[r2SCAN-L] Ta2WAl (Fm-3m): ΔHf = -0.04 eV/atom
[HSE06 hybrid DFT] CuSc4C2S (P-6m2) (remark: doubtful: it includes the strain energy of another functional's geometry): ΔHf = -0.94 eV/atom
[PET-MAD-S 1.6 (machine-learned potential)] Ga3Al2N2P3 (I-4m2): ΔHf = -0.56 eV/atom
[HSE06 hybrid DFT] Cs3KLi2P2 (Pm): ΔHf = -0.37 eV/atom
[PET-OMAD-S (machine-learned potential)] PdAu2In (I-4m2): ΔHf = -0.29 eV/atom
[r2SCAN meta-GGA] Cu3GaS4 (I-42m): ΔHf = -0.53 eV/atom
[r2SCAN+SOC] ZrRuAu2 (P4/mmm): ΔHf = -0.46 eV/atom
[MACE-MPA-0 (machine-learned potential)] Hf2TiRuN4 (P2/m): ΔHf = -1.22 eV/atom
[DFT (PBEsol)] In3GaAlSb5 (R3m): ΔHf = -0.08 eV/atom
[r2SCAN meta-GGA] BeHg3TeS3 (R3m): ΔHf = -0.37 eV/atom
[PET-OMat-S (machine-learned potential)] MgCu2SiTe3Se (Cm): ΔHf = -0.33 eV/atom
[r2SCAN meta-GGA] Hf2OS (P63/mmc): ΔHf = -1.82 eV/atom